In₂Sb₄Se₆Te₃, 2D form; HSE06 hybrid DFT; electron affinity 5.06 eV
ordered Mg₀.₅Zn₀.₅S₀.₅Se₀.₅ (11-20) surface (space group P3m1), thickness t = 8.1 Å; DFT-LDA (remark: doubtful: it includes the strain energy of another functional's geometry); surface energy per unit area 0.45 J/m²
2H-MoTe₂, Mo-site W (WMo), (0001)-oriented, in-plane biaxial strain of +1%, 1 of 8 sites doped; rev-vdW-DF2; length of lattice vector a 3.570 angstrom; c 13.99 angstrom; doped-site bond distance d_avg, averaged over the 6 nearest neighbours 2.741 angstrom; relative variation of the volume per atom 0.020 %
B2 RuAl; GGA-PBE; average DOS within approximately ±0.4 eV of the Fermi level 0.755 states/eV per atom
ordered Zr₀.₂Ti₀.₈N (001) surface (space group I4/m), thickness t = 8.6 Å; GGA-PBEsol; average DOS within approximately ±0.2 eV of the Fermi level 0.467 states/eV per atom
GaAs (110) surface, thickness t = 10.2 Å; GGA-PBEsol (remark: doubtful: it includes the strain energy of another functional's geometry); surface energy per unit area 0.72 J/m²; vs expt.: surface energy 0.76 J/m² ((110) face, fracture surface energy)
ordered Ge₁.₅Sn₁.₅N₄ (space group C2); r2SCAN meta-GGA; hole effective mass (harmonic mean over directions) 1.527 m0
Sb₂SSeTe (space group R3m), 2D form, 1 ML; r2SCAN+D3(BJ) (remark: doubtful); electron affinity 4.47 eV
GaMoAs (space group Fmm2), As-site Sb (SbAs), 11.1% Sb doping, +0.8% biaxial strain in the (110) plane; GGA-PBEsol; average DOS within approximately ±0.4 eV of the Fermi level 0.277 states/eV per atom
La₈O₄Se₃S₅ (space group P1); MACE-MPA-0 (machine-learned potential); S-wave velocity of the polycrystalline material 2.332 km s⁻¹; θD^el 271.2 K
ordered PbS₀.₈Te₀.₂ (11-20) surface (space group R-3m), thickness t = 6.5 Å; optB86b-vdW; electron work function 4.46 eV
AgNa₃F₄ (space group Pm-3m); PBE+D3(BJ) (remark: doubtful); hole effective mass (harmonic mean over directions) 1.220 m0
BAlIn₂Sb₂As₂ (space group Amm2); PET-OMAD-S (machine-learned potential); volume per atom 25.4 A^3/atom
ordered Cs₀.₅K₀.₅Na₄Ba (space group P3m1); PET-MAD-S 1.6 (machine-learned potential); polycrystalline shear modulus in the Voigt-Reuss-Hill approximation 3.34 GPa; E_VRH 8.62 GPa; highest phonon frequency at q = 0 for the cell used in the calculation 129.0 cm⁻¹; KNa₄Ba–CsNa₄Ba mixing energy (P-6m2 endmembers as reference) 0.175 meV atom⁻¹; Hill-averaged Poisson ratio 0.291; longitudinal sound speed in the polycrystalline material 2.534 km s⁻¹
Si3CGe2 (space group P3m1), (11-20) surface, 5.4 Å film; GGA-PBEsol; electron work function 4.86 eV
Sb₂Te₃ (space group Pnma), 2D form, 1 ML; PET-OMAD-S+D3(BJ) (machine-learned potential); cleaving energy 0.78 J/m²